Simulation summary

1. oxygen-vacancy–nitrogen complex near the interface of Al₂O₃-capped GaN(0001), a-Al₂O₃/GaN(0001̄) N-face, interface 2, 1.1 Å into the a-Al₂O₃: hybrid DFT (HSE06) (remark: one site in one model; shallow levels aren't counted) stable charge state at the VBM of GaN 1 e, equilibrium charge state with EF at the conduction band edge of GaN -1 e